{"formula": "Zr2NiS4", "sg": "Cm", "xc": "DFT (r2SCAN)", "cell volume per atom [A^3/atom]": 19.3}
{"formula": "C4O6", "sg": "P21/c", "xc": "HSE06+BSE", "binding energy E_bind of the lowest momentum-direct exciton [eV]": 1.748, "lowest bright exciton energy [eV]": 3.154, "threshold energy for strong absorption (10 per micrometer) [eV]": 3.032, "reflectivity at 589 nm [%]": 8.146, "index of refraction at 589 nm": 1.799}
{"formula": "Re3Ir", "sg": "Pm-3m", "xc": "DFT (r2SCAN)", "volumetric mass density [g/cm^3]": 21.45, "avg. NN distance rNN [Å]": 2.739, "length of lattice vector a [Å]": 3.874, "average Re-site bond length (12 nearest neighbors) [Å]": 2.739}
{"formula": "CaSc2FeS6", "sg": "R-3", "xc": "DFT (r2SCAN)", "remark": "doubtful", "DOS within ~0.2 eV of EF [states/eV per atom]": 0.609, "degree of spin polarisation around EF [%]": 23.54, "maximum atom-resolved spin moment [μ_B]": 2.786}